1. LaYAl2O6 (R32): WC (remark: doubtful: it includes the strain energy of another functional's geometry) ΔE_mix vs. R-3c LaAlO3 and R-3c YAlO3 15.39 meV per atom